| Crystal | System | Method | Remark | ¹⁷O isotropic hyperfine coupling constant [MHz] | ¹⁷O hyperfine principal value (smallest in magnitude) [MHz] | Intermediate-magnitude principal component of the oxygen-17 hyperfine interaction [MHz] | ¹⁷O hyperfine coupling A_zz (largest-magnitude principal value) [MHz] |
|---|---|---|---|---|---|---|---|
| low-density amorphous structure of InGaZnO₄ at 5.24 grams per cubic centimetre | O atom (neighbours Ga at 1.93 Å (which has 5 O), In at 2.15 Å (4 O), In at 2.19 Å (6 O), In at 2.21 Å (5 O); 3.16 Å from the defect) at an O vacancy (charge +1; the missing O was bonded to 1 In, 1 Ga and 1 Zn; nearest metals In at 2.3 Å, Zn at 2.6 Å, Zn at 2.8 Å, Ga at 2.9 Å and In at 3.1 Å) | r2SCAN | not checked against measurements; a learned potential made the glass; it may ionize in a larger cell; this form is never the stable one in HSE06 | -88.0 | -80.0 | -80.0 | -104 |